First-principles data

Task: estimate the DFT-HSE06 result for substitutional Zr on the Sc site (Zr_Sc) in rock-salt ScSe (1 in every 16 substituted).
Answer: density of states N(E) averaged over approximately EF ± 0.4 eV 0.507 states/eV per atom

Task: estimate the r2SCAN+D3(BJ)-ATM+SOC result for a neutral C vacancy (next to 2 Ta and 4 Ti) in TaTi3C4 in Cmmm (32-atom cell).
Answer: density of states N(E) averaged over approximately EF ± 0.4 eV 0.218 states/eV per atom

Task: estimate the DFT-PBEsol result for substitutional Ag on the Nb site (Ag_Nb) in Cu3Au-type NbIr3 (25% Ag substitution).
Answer: density of states N(E) averaged over approximately EF ± 0.4 eV 0.714 states/eV per atom

Task: estimate the DFT-PBEsol result for Zn substituting for Cu in Cu2GeSeTe2 in Cm (1 in 12).
Answer: density of states N(E) averaged over approximately EF ± 0.4 eV 0.346 states/eV per atom